Calculated properties

* P-for-Si substitution in layer 2 of a-Ti0.50Si0.50/Si interface sample 26 (site 2, NN: 1 Ti + 4 Si): HSE06+SOC impurity segregation energy from the bulk -0.55 eV, electron barrier height shift -0.108 eV